Calculated properties

Crystal & Symmetry & Case & Functional & Remark & Result \\
\hline
ScSeS & C2/m & (001) surface, 20.2 Å film & HSE06 & - & ionization potential 5.55 eV \\
chromium pentafluoride & No. 15 & - & HSE03 & doubtful & calculated widest gap near the Fermi level 2.128 eV \\
Ta$_{10}$CoIr & No. 12 & - & TM & doubtful: it includes the strain energy of another functional's geometry & energy of mixing from Ta5Ir and Ta5Co in the Cmmm structure 3.225 meV/atom \\
(010)-oriented Ga$_{4}$AlAsSb$_{4}$ surface & No. 8 & 6.4 Å thin film & LDA & - & ionization potential 4.87 eV \\
Co4InS8 & F-43m & (001) surface, 4.8 Å film & rMS-RPBEl & doubtful: it includes the strain energy of another functional's geometry & surface energy 0.27 J/m2 \\
GeO2 & Pna21 & (100) surface, 5.2 Å film & PBEsol & - & electron affinity 4.63 eV \\
hafnium germanate & No. 18 & - & r2SCAN & - & electron effective mass 0.46 m_e \\
ScTiVIr2 & I-4m2 & - & PBEsol & doubtful: it relaxed to a cell whose proportions differ from the given one's by over 8% & bulk modulus 178 GPa \\